Simulation summary

| Formula | Symmetry | System | Functional | Remark | Result | lab value |
|---|---|---|---|---|---|---|
| MgZnSn₂O₆ | No. 6 | +1.5% axial strain along [010] at fixed cross-section | vdW-DF | - | calculated energy band gap 0.60 eV | - |
| MgCdTe₂ | No. 156 | under uniaxial strain of -1.5% in the [112̄0] direction | DFT (LDA) | - | V/N 32.7 Å3/atom | - |
| Sc2YN3 | C2/m | - | DFT-PBEsol | - | ΔE_f -1.97 eV atom⁻¹ | - |
| diopside (CaMgSi₂O₆) | No. 15 | (001) in-plane biaxial strain of -2% | DFT (LDA) | - | maximum distance from Ca to its first-shell neighbors 2.575 Å; lattice strain Δd/d_0 of the (001) planes 0.997 % | - |
| TiSn₂S₅Se | No. 156 | +2.25% axial strain along [0001] at fixed cross-section | HSEsol | doubtful: the step to a band edge, which was taken from another method's bands, may not hold here | calculated energy band gap 0.66 eV | - |
| Ba2ZrTiO6 | Amm2 | - | HSEsol | - | calculated smallest valence-to-conduction band gap at the same k-point 4.652 eV | - |
| Ta2Nb4AsP5 | Imm2 | +1% uniaxial strain along [001] | PET-MAD-S 1.6+D3(BJ) (machine-learned potential) | - | V/N 16.0 Å3/atom | - |
| VNbS4 | - | sheet | DFT-PBE | - | E_vac − E_F 5.92 eV | - |
| HfZr₄C₂N₃ | No. 166 | - | PET-OMat-S (machine-learned potential) | - | lowest Γ-point phonon frequency excluding acoustic modes (imaginary reported as negative) 84.74 cm⁻¹ | - |
| PtGe₂ | No. 139 | - | AM05 | doubtful: it includes the strain energy of another functional's geometry | energy relative to the Pnnm phase 362.1 meV per atom | - |
| WMoO₄ | No. 65 | under uniaxial strain of +1.5% in the [010] direction | DFT-PBEsol | - | Fermi-level density of states 0.288 states/eV per atom | - |
| half-Heusler TiNiGe | No. 216 | - | DFT (r2SCAN) | - | electron effective mass m* 0.94 m_0 | - |
| Sr₂TiOsS₆ | No. 87 | - | MACE-MPA-0 (machine-learned potential) | - | lowest Γ-point phonon frequency excluding acoustic modes (imaginary reported as negative) -155.8 cm⁻¹ | - |
| ThAu₂ | No. 191 | - | DFT (r2SCAN) | - | density of states N(E) averaged over approximately E_F ± 0.2 eV 0.562 states/eV per atom; mean Fermi velocity ⟨v_F⟩ 5.175 10⁵ m/s | - |
| WMoSe₃Te | No. 156 | (0001) in-plane biaxial strain of +2% | PET-MAD-S 1.6+D3(BJ) (machine-learned potential) | - | strain-induced change in total energy 9.630 meV per atom; direction-averaged in-plane stress σ_ip (positive for tension) 3.470 GPa | - |
| BaSrFeBiSe₆ | No. 216 | - | SCAN | - | magnetization M 0.42 μB per atom | - |
| MgCdCoO3 | P3m1 | - | MACE-MPA-0 (machine-learned potential) | - | B_0 106 GPa | - |
| Pb2ZrGeO6 | Amm2 | - | DFT-PBEsol | - | a-axis lattice constant 7.605 Å; b-axis lattice constant 5.860 Å; unit-cell edge length c 6.049 Å; crystallographic density D_x 8.307 g cm⁻³; mean nearest-neighbour distance 1.988 Å; shortest Pb–neighbor distance in the first coordination shell 2.422 Å | - |
| SnPbCd₂Zn₄Te₈ | No. 6 | - | DFT (r2SCAN) | - | a-axis lattice constant 8.857 Å; b-axis lattice constant 4.444 Å; unit-cell edge length c 13.44 Å; crystallographic density D_x 5.816 g cm⁻³; mean nearest-neighbour distance 2.721 Å; β angle of the conventional unit cell 98.38 degrees | - |
| ZrTiS₄ | No. 164 | - | SevenNet-0+D3(BJ) (machine-learned potential) | - | lowest Γ-point phonon frequency excluding acoustic modes (imaginary reported as negative) 35.85 cm⁻¹ | - |
| Mg₂Zn₂S₃Se | No. 1 | ordered Cm structure with 50% unlike-atom pairs | DFT (r2SCAN) | - | energy difference ΔE with respect to the Cm arrangement having 58% dissimilar-atom pairs -1.341 meV per atom | - |
| CdZnTe₂ | No. 156 | - | Stillinger-Weber (force field) | - | V/N 31.0 Å3/atom | - |
| Pb₂ZnTe₃ | No. 139 | - | DFT (r2SCAN) | - | a-axis lattice constant 4.539 Å; unit-cell edge length c 18.46 Å; crystallographic density D_x 7.529 g cm⁻³; mean nearest-neighbour distance 2.885 Å; shortest Te–neighbor distance in the first coordination shell 2.726 Å; maximum distance from Te to its first-shell neighbors 3.210 Å | - |
| PbBr2 | R-3m | started as R-3m (form 2) | LDA (VWN) | - | calculated energy band gap 2.25 eV | PbBr2 (Pnma): band gap = 4.23 eV (from exciton spectrum) |